LaZn2Al2 (I4/mmm) by HSE06 hybrid DFT => density of states within about 0.2 eV of the Fermi level 0.245 states/eV per atom
SrMg$_{6}$In$_{2}$ (P4/mmm) by DFT (PBEsol) => density of states within about 0.2 eV of the Fermi level 0.410 states/eV per atom
Ca$_{3}$Al$_{4}$Sn$_{2}$ (P-62m) by r2SCAN meta-GGA (remark: doubtful) => density of states within about 0.2 eV of the Fermi level 0.293 states/eV per atom
Mn$_{3}$Ge (I4/mmm), under biaxial strain of +1% in the (100) plane, other dimensions fixed by DFT (PBEsol) (remark: not the ground state) => density of states within about 0.2 eV of the Fermi level 0.723 states/eV per atom, mean Fermi velocity 2.619 10⁵ m/s, spin polarisation near the Fermi level -14.21 %, largest spin moment on one atom 1.828 μB, energy relative to the unstrained cell 3.309 meV/atom, mean in-plane stress, positive in tension 4.509 GPa; vs expt.: unstrained Mn3Ge (D0_22, I4/mmm): ordered moment 1.7 μB (for Mn, 298 K, composition Mn3.4Ge, site II, alternative solution)
Nb$_{2}$Pt (I4/mcm), P = 6 GPa by WC => density of states within about 0.2 eV of the Fermi level 0.955 states/eV per atom
Cu$_{3}$AsS$_{2}$Se$_{2}$ (C2) by MS1 => density of states within about 0.2 eV of the Fermi level 0.161 states/eV per atom
NbAu$_{3}$ (P4/mmm) by HSE06 hybrid DFT => density of states within about 0.2 eV of the Fermi level 0.423 states/eV per atom, mean Fermi velocity 8.311 10⁵ m/s
Cr$_{2}$Ni (Fmmm) by AM05 => density of states within about 0.2 eV of the Fermi level 0.891 states/eV per atom, mean Fermi velocity 3.293 10⁵ m/s